Computed values

CuBeP in P4/nmm, no. 129; DFT-r2SCAN; calculated band gap: 0.79 eV